Computed values

ScMnCu2 [P4/mmm] / PBEsol+DMFT / largest screened d-shell local moment in the paramagnetic phase: 2.629 μ_B / largest instantaneous d-electron local moment: 2.983 μ_B
CoAuCuBi3 [P-3m1], -0.8% biaxial strain in the (11-20) plane / r2SCAN / strain along the (11-20) plane normal: 0.909 %
Pd5PbGe [P4/mmm] / r2SCAN / lowest optical-branch frequency at the BZ center (negative for an imaginary mode): 77.80 cm⁻¹
Mg2Pb2SnSe5 [I4/mmm], at 4 GPa / r2SCAN / theoretical minimum direct energy gap: 0.230 eV